First-principles data

compound, symmetry, case, method, mean NN distance [Å], minimum first-shell coordination distance d_min of Ru [Å], longest Ru bond length in the first coordination shell [Å]
monoclinic RuCo, Pm, "+1.5% biaxial strain in the (001) plane, other dimensions held", DFT (PBEsol), 2.532, 2.531, 2.648